Computed values

formula; symmetry; system; method; remark; isotropic ⁶⁷Zn hyperfine coupling a [MHz]; axial ⁶⁷Zn hyperfine coupling b (A∥ = a + 2b) [MHz]
wurtzite ZnO; P63mc; vacancy of Zn, charge +1, spin 3/2, about C3v symmetry, nucleus: Zn with 4 O at 1.96 to 1.98 Å, 3.58 Å from the atom with the most spin, mean of 3 alike; r2SCAN on HSE06 geometries; the isotropic part lacks core polarization; -1.49; 0.10
ZnGaInO4; P2/m, No. 10; complex formed by the H interstitial and a Zn-on-Ga antisite, Ga and Zn ordered in rows, charge +1, spin 1/2, about C1 symmetry, nucleus: Zn with 5 O at 1.93 to 2.17 Å, part of the defect, 2.06 Å from the atom with the most spin; r2SCAN on HSE06 geometries; the isotropic part lacks core polarization; -12.6; -1.09